We ran a mean-field microkinetic model on r2SCAN+rVV10//rev-vdW-DF2 (worse than guessing on published processes) on thermal ALD of W on W(110) from WH2Cp2, then NH3 (doses: 10 Pa for 2 s then 100 Pa for 10 s, with 5 s purges) (remark: this model missed its lab check; the precursor already loosens a ligand as it lands; the model has no sink for the precursor's carbon, so any that stays limits growth; saturation is unsure, as dense layers rebuild the surface; no growth of W, with solid C favoured; that may be false, as this functional puts deposition too far uphill) and found that its net W growth per cycle at 100 °C is 0.00 atoms/nm², its net W growth per cycle at 200 °C is 0.00 atoms/nm², its net W growth per cycle at 300 °C is 0.00 atoms/nm² and its net W growth per cycle at 400 °C is 0.00 atoms/nm².